{"formula": "V4AuGaC2", "sg": "P-6m2", "xc": "DFT-r2SCAN", "absorption of a small sphere in water (400 to 700 nm) [μm²/μm³]": 13, "absorption of a small sphere in water (700 to 1350 nm) [μm²/μm³]": 4.1}
{"formula": "Ag2AuIn", "sg": "I-4m2", "xc": "DFT-r2SCAN", "absorption of a small sphere in water (400 to 700 nm) [μm²/μm³]": 20, "absorption of a small sphere in water (700 to 1350 nm) [μm²/μm³]": 2.1}
{"formula": "Cu2MgLa2", "sg": "P4/mbm", "xc": "DFT-r2SCAN", "absorption of a small sphere in water (400 to 700 nm) [μm²/μm³]": 25, "absorption of a small sphere in water (700 to 1350 nm) [μm²/μm³]": 5.1}
{"formula": "TaTi5C5", "sg": "C2/m", "xc": "DFT-r2SCAN", "absorption of a small sphere in water (400 to 700 nm) [μm²/μm³]": 14, "absorption of a small sphere in water (700 to 1350 nm) [μm²/μm³]": 5.2}
{"formula": "Fe5Ca2B4", "sg": "Fmmm", "xc": "DFT-r2SCAN", "absorption of a small sphere in water (400 to 700 nm) [μm²/μm³]": 15, "absorption of a small sphere in water (700 to 1350 nm) [μm²/μm³]": 5.4}
{"formula": "AuPt9Hf2", "sg": "P4/mmm", "xc": "DFT-r2SCAN", "absorption of a small sphere in water (400 to 700 nm) [μm²/μm³]": 11, "absorption of a small sphere in water (700 to 1350 nm) [μm²/μm³]": 4.2}
{"formula": "Zn2Zr2Mg", "sg": "Cmmm", "xc": "DFT-r2SCAN", "absorption of a small sphere in water (400 to 700 nm) [μm²/μm³]": 18, "absorption of a small sphere in water (700 to 1350 nm) [μm²/μm³]": 4.3}
{"formula": "TaHf2C3", "sg": "Pnma", "xc": "DFT-r2SCAN", "absorption of a small sphere in water (400 to 700 nm) [μm²/μm³]": 12, "absorption of a small sphere in water (700 to 1350 nm) [μm²/μm³]": 14}
{"formula": "GaV2Ta", "sg": "P4/mmm", "xc": "DFT-r2SCAN", "absorption of a small sphere in water (400 to 700 nm) [μm²/μm³]": 11, "absorption of a small sphere in water (700 to 1350 nm) [μm²/μm³]": 3.3}
{"formula": "Ga2Mg4Ca", "sg": "P42/mnm", "xc": "DFT-r2SCAN", "absorption of a small sphere in water (400 to 700 nm) [μm²/μm³]": 13, "absorption of a small sphere in water (700 to 1350 nm) [μm²/μm³]": 3.6}
{"formula": "Ga3NiY2", "sg": "Cm", "xc": "DFT-r2SCAN", "absorption of a small sphere in water (400 to 700 nm) [μm²/μm³]": 15, "absorption of a small sphere in water (700 to 1350 nm) [μm²/μm³]": 5.7}
{"formula": "Sc4CoGa12", "sg": "Im-3m", "xc": "DFT-r2SCAN", "absorption of a small sphere in water (400 to 700 nm) [μm²/μm³]": 11, "absorption of a small sphere in water (700 to 1350 nm) [μm²/μm³]": 3.9}
{"formula": "Zr3BP", "sg": "Cmcm", "xc": "DFT-r2SCAN", "absorption of a small sphere in water (400 to 700 nm) [μm²/μm³]": 13, "absorption of a small sphere in water (700 to 1350 nm) [μm²/μm³]": 5.1}
{"formula": "AlCo2Y2", "sg": "Immm", "xc": "DFT-r2SCAN", "absorption of a small sphere in water (400 to 700 nm) [μm²/μm³]": 17, "absorption of a small sphere in water (700 to 1350 nm) [μm²/μm³]": 5.2}
{"formula": "Sn2Ni2TiMg", "sg": "R3m", "xc": "DFT-r2SCAN", "absorption of a small sphere in water (400 to 700 nm) [μm²/μm³]": 11, "absorption of a small sphere in water (700 to 1350 nm) [μm²/μm³]": 6.7}
{"formula": "PtLa4Se2S", "sg": "P2/m", "xc": "r2SCAN+rVV10", "absorption of a small sphere in water (400 to 700 nm) [μm²/μm³]": 16, "absorption of a small sphere in water (700 to 1350 nm) [μm²/μm³]": 14}